Computed values

When Al2BaO4 in Ama2 is calculated with r²SCAN+D4, the low-frequency dielectric constant is 9.5.

We ran GGA-PBEsol on PtLi2H6 in Fm-3m (+3.6% isotropic strain within the (001) plane) and found that its low-frequency dielectric constant is 12.6.

We ran GGA-PBEsol on In2SSe2 in Imm2 (remark: doubtful) and found that its low-frequency dielectric constant is 13.0.

We ran GGA-PBEsol on AlLuLi2O4 in I-42m and found that its low-frequency dielectric constant is 11.2.

When Sn3GeO8 in P-4m2 is calculated with r²SCAN+D3(BJ)-ATM, the low-frequency dielectric constant is 14.3.

We ran GGA-PBEsol on InLi5O4 in P2/m and found that its low-frequency dielectric constant is 14.6.

When AlYO3 in Imma is calculated with GGA-PBEsol, the low-frequency dielectric constant is 23.7. As measured, AlYO3 (Pnma) has a static permittivity of 16 (298 K).

We ran GGA-PBEsol on NbAl2LiO6 in R3 and found that its low-frequency dielectric constant is 15.3.

We ran r²SCAN on Li2RbCsTe2 in P4mm and found that its low-frequency dielectric constant is 8.3.

When CuBS2 in I-42d (+1% uniaxial strain along [110]) is calculated with r²SCAN, the low-frequency dielectric constant is 9.1.

When Mg2SrP2O8 in R-3 is calculated with r²SCAN+D3(BJ), the low-frequency dielectric constant is 9.7.

We ran r²SCAN+D3(BJ) on B2S3 in Cmc21 and found that its low-frequency dielectric constant is 8.0.

When Ge4S5O3 in P1 is calculated with GGA-PBEsol, the low-frequency dielectric constant is 9.1.

When Al4GaAs5 in Imm2 is calculated with GGA-PBEsol, the low-frequency dielectric constant is 12.2.

We ran r²SCAN on cubic CaSiO3 perovskite and found that its low-frequency dielectric constant is 19.9. As measured, CaSiO3 (wollastonite, P-1) has a static permittivity of 6.6 (ceramic, at 1 MHz).

When MgSe in P42/mnm is calculated with r²SCAN, the low-frequency dielectric constant is 6.5.